HgCdTe2 in I-42d; r²SCAN+rVV10; theoretical energy band gap 0.33 eV
triclinic Mg2S2Cl3 in P-1; r²SCAN; compression modulus 19 GPa
tetragonal V7Mn6Fe2(001) in P4/mmm; r²SCAN; specific surface energy 2.73 J/m^2
tetragonal HfMn2N in P4/nmm; r²SCAN; site magnetic moment (max.) 3.61 Bohr magnetons; J_s 0.00 T; modulus of the electron spin polarization P(E_F) 0.00 %
monoclinic Rb2Bi4O11 in C2/m; r²SCAN; cell volume per atom 18.3 Å³ per atom
trigonal PdCu3In2 in P-3m1; r²SCAN; net magnetization 0.00 Bohr magnetons per atom
Sb3AsI12Br8Cl24 in P1; rev-vdW-DF2; net magnetization 0.00 Bohr magnetons per atom
monoclinic Na2Si6O13 in C2/c; r²SCAN; shear modulus G 36 GPa; modulus of elasticity 86 GPa